First-principles data

| compound | symmetry | method | fraction of hole scattering due to polar phonons in the pure crystal at 600 K [%] | ratio of the maximum p-type power factor along the best axis to the worst-axis power factor at the same carrier concentration (AMSET, 600 K) | maximum p-type power factor along the best axis at 600 K from AMSET [μW/(cm K²)] | hole conductivity σ$_{p}$ from AMSET (10¹⁹ holes/cm³, 600 K) [S/cm] | hole mobility at p = 10¹⁹ cm⁻³ and 600 K (AMSET) [cm²/(V s)] |
|---|---|---|---|---|---|---|---|
| ordered Hg$_{0.2}$Cd$_{0.8}$S | R3m, No. 160 | AMSET without the carriers' screening of phonons (r2SCAN's bands fitted to HSE06's, with spin-orbit coupling) | 91 | 2.2 | 5.9 | 7 | 4 |
| HgCu$_{2}$SiS$_{4}$ | Pmn2$_{1}$, No. 31 | AMSET without the carriers' screening of phonons (r2SCAN's bands fitted to HSE06's, with spin-orbit coupling) | 97 | 3.0 | 14.5 | 8 | 5 |
| Ba3BiN | P63/mmc | AMSET without the carriers' screening of phonons (r2SCAN's bands fitted to HSE06's, with spin-orbit coupling) | 99 | 1.9 | 5.3 | 41 | 25 |
| AgHgSI | P212121 | AMSET without the carriers' screening of phonons (r2SCAN's bands fitted to HSE06's, with spin-orbit coupling) | 96 | 2.0 | 2.2 | 0.00 | 0.0 |
| MgCu$_{2}$SiSe$_{4}$ | I-42m, No. 121 | AMSET without the carriers' screening of phonons (r2SCAN's bands fitted to HSE06's, with spin-orbit coupling) | 97 | 1.7 | 21.2 | 22 | 14 |
| Cd4SeS3 | Pmn21 | AMSET without the carriers' screening of phonons (r2SCAN's bands fitted to HSE06's, with spin-orbit coupling) | 93 | 1.4 | 8.9 | 8 | 5 |
| Cu2CdSiS4 | Pmn21 | AMSET without the carriers' screening of phonons (r2SCAN's bands fitted to HSE06's, with spin-orbit coupling) | 96 | 2.8 | 16.2 | 9 | 6 |
| GaZnAsS | R3m, No. 160 | AMSET without the carriers' screening of phonons (r2SCAN's bands fitted to HSE06's, with spin-orbit coupling) | 94 | 18.5 | 20.0 | 59 | 37 |
| GaInCu$_{2}$Te$_{4}$ | I-4, No. 82 | AMSET without the carriers' screening of phonons (r2SCAN's bands fitted to HSE06's, with spin-orbit coupling) | 89 | 1.0 | 27.3 | 122 | 76 |